Q: What does one-shot HSE06 on r2SCAN+rVV10 orbitals and geometries give for a free-standing (100) film of 6 cation layers cut from non-polar orthorhombic (Pbcn) ZrO2 (indexed on a 5.0 × 5.6 × 5.2 Å cell, with 1 HF taken up on each face per 29 Å² cell) (remark: this method missed its lab check; the Pbcn crystal isn't quite a minimum; sensitive to the arrangement of H; the k-mesh can miss a band edge)?
A: The ionisation energy (from the bulk band edge, mean of both faces) is 9.22 eV.

Q: What does HSE06 on r2SCAN+rVV10 geometries give for a freestanding (010)-oriented monoclinic Hf0.5Zr0.5O2 (P21/c) thin film with a thickness of 6 cation layers (alternating Hf and Zr planes, +3% biaxial strain, clean surfaces) (remark: this method missed its lab check; the k-mesh can miss a band edge)?
A: The ionisation energy (from the bulk band edge, mean of both faces) is 8.89 eV.